Randomly distributed Ni vacancies in trinickel aluminide (Ni3Al) [Pm-3m] (2.9 per 100 lattice sites, i.e. 4% of the Ni sublattice, ferromagnetic initialization, static lattice, directionally averaged) was studied in PBEsol + Kubo-Greenwood (remark: the extrapolation to zero broadening is over 20% unsure; spin-orbit coupling, which is left out, would probably raise it; any ferromagnetism of this host is weak, and may not be real), where its spin-resolved residual resistivity for spin aligned with the starting magnetization equals 40 μΩ·cm and its spin-resolved residual resistivity for spin opposite to the starting magnetization equals 56 μΩ·cm.